Simulation summary

amorphous SiO2 with 4.1 OH per nm², reaction O-[C2H6ClSi]* + MoO2Cl2 → O-MoOCl2(O[C2H6ClSi])* at a full inhibitor layer of dichlorodimethylsilane (bound by SiMe2Cl2 + H* → SiC2H6Cl* + HCl; 2.8 per nm²), less one molecule per cell,, 1.45 nm² cell
functional: r2SCAN+rVV10
remark: an unconfirmed saddle; one patch of a glass that a learned potential made; the slab has a lower form
smaller reactive Si-O separation at the transition state: 1.84 Å
longer reacting Si–O bond distance at the saddle point: 1.98 Å
reacting Mo–O bond distance at the saddle point: 2.18 Å